Calculated properties

Q: What does r2SCAN+rVV10 give for C4H12AgCsN2O8S4 (C2/c, monoclinic)?
A: The electrons per atom (filled shells, Cs 5p) is 6.0, the band centre from the valence band top (filled shells, Cs 5p) is -6.60 eV, the electrons per atom (filled shells, Ag 4d) is 9.8, the band centre from the valence band top (filled shells, Ag 4d) is -1.69 eV, the electrons per atom (filled shells, C 2p) is 3.4 and the band centre from the valence band top (filled shells, C 2p) is -5.09 eV.

Task: estimate the r²SCAN result for Au3ZnSb2 (I4/mmm, tetragonal).
Answer: electrons per atom (filled shells, Sb 5p) 3.5 and band centre from the Fermi level (filled shells, Sb 5p) -3.54 eV

Task: estimate the r2SCAN+U+rVV10 result for CsSrVI6 (C2).
Answer: electrons per atom (filled shells, Cs 5p) 6.0, band centre from the valence band top (filled shells, Cs 5p) -7.30 eV, electrons per atom (filled shells, V 3d) 3.5, band centre from the valence band top (filled shells, V 3d) -1.52 eV, electrons per atom (filled shells, I 5p) 5.5 and band centre from the valence band top (filled shells, I 5p) -1.20 eV

Q: What does r²SCAN give for Ca2Pt7AlAs3 (I-4m2, tetragonal)?
A: The electrons per atom (filled shells, As 4p) is 3.9 and the band centre from the Fermi level (filled shells, As 4p) is -4.55 eV.

Task: estimate the r²SCAN result for UAuSi (P-6m2, hexagonal).
Answer: electrons per atom (filled shells, Si 3p) 3.0 and band centre from the Fermi level (filled shells, Si 3p) -2.99 eV

Task: estimate the r²SCAN result for Mg14CuBi (P-6m2).
Answer: electrons per atom (filled shells, Cu 3d) 9.9, band centre from the Fermi level (filled shells, Cu 3d) -2.82 eV, electrons per atom (filled shells, Bi 6s) 2.0, band centre from the Fermi level (filled shells, Bi 6s) -11.54 eV, electrons per atom (filled shells, Bi 6p) 4.6 and band centre from the Fermi level (filled shells, Bi 6p) -3.45 eV

Q: What does r²SCAN give for BiPaSi2O8 (I-4m2, tetragonal)?
A: The electrons per atom (filled shells, Bi 6s) is 1.9, the band centre from the valence band top (filled shells, Bi 6s) is -7.39 eV, the electrons per atom (filled shells, Bi 6p) is 1.1, the band centre from the valence band top (filled shells, Bi 6p) is -4.75 eV, the electrons per atom (filled shells, Pa 6d) is 1.5 and the band centre from the valence band top (filled shells, Pa 6d) is -4.35 eV.

Task: estimate the r²SCAN result for NaAlTa(PO4)3 (R3c, rhombohedral).
Answer: electrons per atom (filled shells, Al 3p) 0.8, band centre from the valence band top (filled shells, Al 3p) -5.66 eV, electrons per atom (filled shells, Ta 5d) 2.4, band centre from the valence band top (filled shells, Ta 5d) -5.12 eV, electrons per atom (filled shells, P 3p) 1.1 and band centre from the valence band top (filled shells, P 3p) -5.46 eV

Q: What does r²SCAN give for Ba2Mg3Pd2 (C2/m, monoclinic)?
A: The electrons per atom (filled shells, Ba 5p) is 6.0, the band centre from the Fermi level (filled shells, Ba 5p) is -14.06 eV, the electrons per atom (filled shells, Pd 4d) is 9.7 and the band centre from the Fermi level (filled shells, Pd 4d) is -2.87 eV.

Q: What does r²SCAN give for Sc4Cr2Al3C3 (C2/c)?
A: The electrons per atom (filled shells, Sc 3d) is 1.9, the band centre from the Fermi level (filled shells, Sc 3d) is -2.28 eV, the electrons per atom (filled shells, Cr 3d) is 5.0, the band centre from the Fermi level (filled shells, Cr 3d) is -2.26 eV, the electrons per atom (filled shells, Al 3p) is 2.3 and the band centre from the Fermi level (filled shells, Al 3p) is -2.60 eV.

Task: estimate the r2SCAN+rVV10 result for C4H16CaCl2N8O4 (P21/c, monoclinic).
Answer: electrons per atom (filled shells, H 1s) 0.5, band centre from the valence band top (filled shells, H 1s) -7.22 eV, electrons per atom (filled shells, Cl 3p) 5.7 and band centre from the valence band top (filled shells, Cl 3p) -0.82 eV

Q: What does r2SCAN+rVV10 give for Y8Sn3BiTe4 (R-3m, rhombohedral)?
A: The electrons per atom (filled shells, Te 5p) is 4.6 and the band centre from the Fermi level (filled shells, Te 5p) is -4.03 eV.

Task: estimate the r²SCAN result for TiNi7Sb2As2 (I4/mmm, tetragonal).
Answer: electrons per atom (filled shells, Ti 3d) 2.9, band centre from the Fermi level (filled shells, Ti 3d) -2.97 eV, electrons per atom (filled shells, Ni 3d) 8.8, band centre from the Fermi level (filled shells, Ni 3d) -2.43 eV, electrons per atom (filled shells, Sb 5s) 1.8 and band centre from the Fermi level (filled shells, Sb 5s) -9.62 eV

Task: estimate the r²SCAN result for Cu2MgS2 (P-3m1, trigonal).
Answer: electrons per atom (filled shells, Cu 3d) 9.8, band centre from the valence band top (filled shells, Cu 3d) -2.05 eV, electrons per atom (filled shells, S 3p) 5.2 and band centre from the valence band top (filled shells, S 3p) -4.29 eV

Task: estimate the r²SCAN result for Ru3Ir7 (C2/m, monoclinic).
Answer: electrons per atom (filled shells, Ru 4d) 7.2, band centre from the Fermi level (filled shells, Ru 4d) -3.32 eV, electrons per atom (filled shells, Ir 5d) 7.8 and band centre from the Fermi level (filled shells, Ir 5d) -3.95 eV

Task: estimate the r²SCAN result for Ca2Au2Ga (C2/m, monoclinic).
Answer: electrons per atom (filled shells, Au 5d) 9.7, band centre from the Fermi level (filled shells, Au 5d) -4.90 eV, electrons per atom (filled shells, Ga 4s) 1.6, band centre from the Fermi level (filled shells, Ga 4s) -6.22 eV, electrons per atom (filled shells, Ga 4p) 2.8 and band centre from the Fermi level (filled shells, Ga 4p) -2.70 eV

Q: What does r²SCAN give for SrAu2In5 (Immm, orthorhombic)?
A: The electrons per atom (filled shells, Au 5d) is 9.6, the band centre from the Fermi level (filled shells, Au 5d) is -5.24 eV, the electrons per atom (filled shells, In 5s) is 1.2, the band centre from the Fermi level (filled shells, In 5s) is -5.64 eV, the electrons per atom (filled shells, In 5p) is 2.2 and the band centre from the Fermi level (filled shells, In 5p) is -3.55 eV.

Q: What does r²SCAN give for CrMnFeGe (F-43m)?
A: The electrons per atom (filled shells, Cr 3d) is 5.2, the band centre from the Fermi level (filled shells, Cr 3d) is -2.48 eV, the electrons per atom (filled shells, Mn 3d) is 5.7, the band centre from the Fermi level (filled shells, Mn 3d) is -2.65 eV, the electrons per atom (filled shells, Fe 3d) is 7.0 and the band centre from the Fermi level (filled shells, Fe 3d) is -1.62 eV.

Task: estimate the r2SCAN+U+rVV10 result for MnSnOCl2 (Cmcm, orthorhombic).
Answer: electrons per atom (filled shells, Mn 3d) 5.2, band centre from the valence band top (filled shells, Mn 3d) -3.14 eV, electrons per atom (filled shells, Sn 5s) 1.7, band centre from the valence band top (filled shells, Sn 5s) -4.20 eV, electrons per atom (filled shells, Sn 5p) 1.2 and band centre from the valence band top (filled shells, Sn 5p) -2.90 eV

Q: What does r2SCAN+rVV10 give for RbAtBr2 (R-3m, rhombohedral)?
A: The electrons per atom (filled shells, Rb 4p) is 6.0, the band centre from the valence band top (filled shells, Rb 4p) is -9.92 eV, the electrons per atom (filled shells, At 6p) is 4.8, the band centre from the valence band top (filled shells, At 6p) is -1.15 eV, the electrons per atom (filled shells, Br 4p) is 5.5 and the band centre from the valence band top (filled shells, Br 4p) is -2.02 eV.

Task: estimate the r²SCAN result for Ag2BO2F (Cmcm, orthorhombic).
Answer: electrons per atom (filled shells, Ag 4d) 9.8, band centre from the valence band top (filled shells, Ag 4d) -2.77 eV, electrons per atom (filled shells, B 2p) 1.0, band centre from the valence band top (filled shells, B 2p) -5.93 eV, electrons per atom (filled shells, O 2p) 5.0 and band centre from the valence band top (filled shells, O 2p) -4.29 eV

Q: What does r²SCAN give for Ag3(PF6)Br2 (C2/m)?
A: The electrons per atom (filled shells, F 2p) is 5.6 and the band centre from the valence band top (filled shells, F 2p) is -5.34 eV.

Task: estimate the r²SCAN result for Am(SO4)(OH) (P21/c).
Answer: electrons per atom (filled shells, S 3p) 1.2, band centre from the valence band top (filled shells, S 3p) -7.85 eV, electrons per atom (filled shells, O 2p) 4.8 and band centre from the valence band top (filled shells, O 2p) -4.36 eV

Q: What does r²SCAN give for Pd4Pt4Bi (I4/mmm, tetragonal)?
A: The electrons per atom (filled shells, Bi 6p) is 2.9 and the band centre from the Fermi level (filled shells, Bi 6p) is -4.85 eV.

Task: estimate the r²SCAN result for V8CrAl2 (C2/m, monoclinic).
Answer: electrons per atom (filled shells, V 3d) 4.0, band centre from the Fermi level (filled shells, V 3d) -1.69 eV, electrons per atom (filled shells, Cr 3d) 5.3, band centre from the Fermi level (filled shells, Cr 3d) -1.90 eV, electrons per atom (filled shells, Al 3p) 2.5 and band centre from the Fermi level (filled shells, Al 3p) -3.02 eV

Q: What does r2SCAN+rVV10 give for La5GeTe4 (I4/m, tetragonal)?
A: The electrons per atom (filled shells, La 5d) is 2.1, the electrons per atom (filled shells, La 4f) is 0.2, the band centre from the Fermi level (filled shells, La 4f) is -2.05 eV, the electrons per atom (filled shells, Ge 4s) is 1.4, the band centre from the Fermi level (filled shells, Ge 4s) is -7.84 eV and the electrons per atom (filled shells, Ge 4p) is 3.0.

Task: estimate the r²SCAN result for MgRhAs (P-62m).
Answer: electrons per atom (filled shells, Rh 4d) 8.4, band centre from the Fermi level (filled shells, Rh 4d) -2.90 eV, electrons per atom (filled shells, As 4s) 1.7, band centre from the Fermi level (filled shells, As 4s) -12.20 eV, electrons per atom (filled shells, As 4p) 4.2 and band centre from the Fermi level (filled shells, As 4p) -4.32 eV

Task: estimate the r²SCAN result for Sc4Zr2S9 (P-3c1, trigonal).
Answer: electrons per atom (filled shells, Sc 3d) 1.6, electrons per atom (filled shells, Zr 4d) 2.7, electrons per atom (filled shells, S 3p) 4.8 and band centre from the Fermi level (filled shells, S 3p) -4.08 eV

Task: estimate the r²SCAN result for trigonal Li2ZrF6.
Answer: electrons per atom (filled shells, Zr 4d) 1.5, band centre from the valence band top (filled shells, Zr 4d) -2.26 eV, electrons per atom (filled shells, F 2p) 5.6 and band centre from the valence band top (filled shells, F 2p) -1.15 eV

Q: What does r2SCAN+rVV10 give for La3ZnN (R-3c, rhombohedral)?
A: The electrons per atom (filled shells, La 5d) is 2.1, the band centre from the Fermi level (filled shells, La 5d) is -1.64 eV, the electrons per atom (filled shells, La 4f) is 0.2, the band centre from the Fermi level (filled shells, La 4f) is -1.93 eV, the electrons per atom (filled shells, Zn 3d) is 9.9 and the band centre from the Fermi level (filled shells, Zn 3d) is -6.96 eV.

Q: What does r²SCAN give for Sr2Ni4Sb3As (P-4m2, tetragonal)?
A: The electrons per atom (filled shells, Ni 3d) is 9.0, the band centre from the Fermi level (filled shells, Ni 3d) is -1.77 eV, the electrons per atom (filled shells, Sb 5s) is 1.7, the band centre from the Fermi level (filled shells, Sb 5s) is -9.90 eV, the electrons per atom (filled shells, Sb 5p) is 3.9 and the band centre from the Fermi level (filled shells, Sb 5p) is -3.42 eV.

Q: What does r2SCAN+U give for CoWO3F2 (Cmcm, orthorhombic)?
A: The electrons per atom (filled shells, Co 3d) is 7.1, the band centre from the valence band top (filled shells, Co 3d) is -2.44 eV, the electrons per atom (filled shells, W 5d) is 3.0, the band centre from the valence band top (filled shells, W 5d) is -4.78 eV, the electrons per atom (filled shells, O 2p) is 4.8 and the band centre from the valence band top (filled shells, O 2p) is -3.14 eV.